DFT results

r2SCAN run on SrCa3Ir2Ag2N2 (space group Pmma, #51) finished: volume = 20.0 A^3/atom
GW (G0W0 from PBEsol) run on BaAl2Ti2O8 (space group P-3, #147) finished: calculated E_gap = 6.68 eV
rVV10 run on C8H8N18O8 (space group P-1, #2), under biaxial strain of +2% in the (001) plane, other dimensions fixed (remark: doubtful) finished: electron effective mass = 8.75 m0
r2SCAN+rVV10 run on In4AlP4As (space group R3m, #160) finished: calculated E_gap = 0.96 eV